Calculated properties

Calculations on Ge₂Sm₂Zn (space group #127) with a learned potential, at 300 K with vibrations, on a structure that the potential relaxed and DFT didn't yield a volume at 300 K from a machine-learned potential including vibrational effects of 22.29 Å^3/atom. Calculations on AsB₂Ir₅Zn₂ (space group #127) with a learned potential, at 300 K with vibrations, on a structure that the potential relaxed and DFT didn't yield a volume at 300 K from a machine-learned potential including vibrational effects of 12.80 Å^3/atom.